Ca2Zn3Ge (space group Pmc2_1, no. 26), (110)-oriented surface, t_film = 3.8 Å / BEEF-vdW / DOS within ~0.2 eV of E_F: 0.917 states/eV per atom
CoCu5Al (space group R3m), (11-20) surface, 5.1 Å film / r2SCAN (remark: doubtful) / DOS within ~0.2 eV of E_F: 0.395 states/eV per atom
La2Pd2SiAs (space group P-6m2, no. 187), (11-20)-oriented surface, t_film = 8.6 Å / r2SCAN / DOS within ~0.2 eV of E_F: 0.697 states/eV per atom
ZrAuIn (space group P6_3/mmc, no. 194), (11-20)-oriented surface, t_film = 7.2 Å / BLYP / DOS within ~0.2 eV of E_F: 1.015 states/eV per atom